Simulation summary

Cu at the Σ5 (001) twist grain boundary in fcc Ir, substituting for Ir 1.2 Å from the boundary plane, one solute atom per 0.74 nm² by r²SCAN (remark: this method missed its lab check) => energy change on moving the solute from a substitutional site in bulk Ir to the segregation site -0.27 eV